crystal & space group & system & method & result \\
\hline
SrPbTiSnO$_{6}$ & F$\bar{4}$3m & - & revPBE & highest zone-centre vibration of the computed cell 764.1 cm⁻¹ \\
AlGaP$_{2}$ & P$\bar{4}$m2 & - & DFT-r2SCAN & highest zone-centre vibration of the computed cell 437.4 cm⁻¹ \\
MgZn$_{3}$Te$_{4}$ & P$\bar{4}$3m & - & DFT-PBE & highest zone-centre vibration of the computed cell 255.0 cm⁻¹; energy of mixing from MgTe and ZnTe in the F-43m structure 12.71 meV/atom \\
rock-salt MgSe & Fm-3m & - & DFT-PBE & highest zone-centre vibration of the computed cell 207.9 cm⁻¹ \\
ScAl2InN4 & Cm & - & DFT-PBE & highest zone-centre vibration of the computed cell 673.6 cm⁻¹; energy of mixing from Sc3InN4 and Al3InN4 in the C2/m structure 49.59 meV/atom \\
BaCa$_{2}$Ta$_{3}$O$_{9}$ & P$\bar{3}$m1 & - & SevenNet-l3i5 (machine-learned potential) & highest zone-centre vibration of the computed cell 678.6 cm⁻¹ \\
Ti4N4SO & Cm & - & DFT-PBE & highest zone-centre vibration of the computed cell 837.6 cm⁻¹; shear modulus (Hill average) 25.74 GPa; Young's modulus (Hill average) 68.59 GPa \\
Sb$_{2}$Ge$_{2}$Se$_{5}$ & P$\bar{3}$m1 & - & DFT (LDA) & highest zone-centre vibration of the computed cell 211.1 cm⁻¹ \\
cubic HgTe & F$\bar{4}$3m & - & MACE-MPA-0 (machine-learned potential) & highest zone-centre vibration of the computed cell 113.2 cm⁻¹ \\
YInSc$_{2}$Al$_{2}$N$_{6}$ & C2 & - & MACE-MPA-0+D3(BJ) (machine-learned potential) & highest zone-centre vibration of the computed cell 645.4 cm⁻¹; energy of mixing from YScAlN3 and InScAlN3 in the Imm2 structure -22.66 meV/atom \\
tetragonal NaGaTe₂ & I4̄2d, no. 122 & - & PET-MAD-S 1.6 (machine-learned potential) & highest zone-centre vibration of the computed cell 211.1 cm⁻¹ \\
tetragonal Cs₂InAlBr₂Cl₄ & I4/mmm, no. 139 & - & SevenNet-0+D3(BJ) (machine-learned potential) & highest zone-centre vibration of the computed cell 357.5 cm⁻¹ \\
Li$_{4}$AgAuF$_{10}$ & Amm2 & - & PET-MAD-S 1.6 (machine-learned potential) & highest zone-centre vibration of the computed cell 618.2 cm⁻¹ \\
BaSrTi$_{2}$Te$_{6}$ & P$\bar{6}$m2 & - & MACE-MPA-0 (machine-learned potential) & highest zone-centre vibration of the computed cell 248.1 cm⁻¹ \\
K$_{2}$PtC$_{2}$ & P$\bar{3}$m1 & - & DFT-PBE & highest zone-centre vibration of the computed cell 1831 cm⁻¹ \\
CdZn$_{3}$S$_{4}$ & Amm2 & - & SevenNet-l3i5 (machine-learned potential) & highest zone-centre vibration of the computed cell 314.7 cm⁻¹ \\
Mg$_{2}$Zn$_{3}$CdO$_{6}$ & Cm & - & DFT-r2SCAN & highest zone-centre vibration of the computed cell 600.4 cm⁻¹; energy of mixing from MgZn2O3 and MgCd2O3 in the P3m1 structure 13.31 meV/atom \\
Hf$_{2}$TiSiO$_{8}$ & I$\bar{4}$m2 & - & DFT (LDA) & highest zone-centre vibration of the computed cell 983.2 cm⁻¹; energy of mixing from HfSiO4 and HfTiO4 in the I41/amd structure 10.02 meV/atom \\
Ga6TeSe2S3 & - & sheet & DFT-r2SCAN & highest zone-centre vibration of the computed cell 339.8 cm⁻¹ \\
K$_{4}$AgAuSbAs & Cm & - & PET-MAD-S 1.6 (machine-learned potential) & highest zone-centre vibration of the computed cell 209.6 cm⁻¹; energy of mixing from K4AgAuSb2 and K4AgAuAs2 in the C2/m structure 2.154 meV/atom \\
Si$_{3}$Ge$_{5}$ & P$\bar{4}$3m & - & DFT-PBEsol & highest zone-centre vibration of the computed cell 401.9 cm⁻¹ \\
Y$_{2}$ScAlGa$_{4}$N$_{8}$ & C2/m & - & PET-MAD-S 1.6 (machine-learned potential) & highest zone-centre vibration of the computed cell 731.5 cm⁻¹; energy of mixing from YScGa2N4 and YAlGa2N4 in the R-3m structure -0.734 meV/atom \\
Rb3NaH4 & Pm-3m & - & DFT-PBE & highest zone-centre vibration of the computed cell 646.1 cm⁻¹ \\
GaAl$_{5}$P$_{6}$ & Pmm2 & - & DFT-PBE & highest zone-centre vibration of the computed cell 446.6 cm⁻¹ \\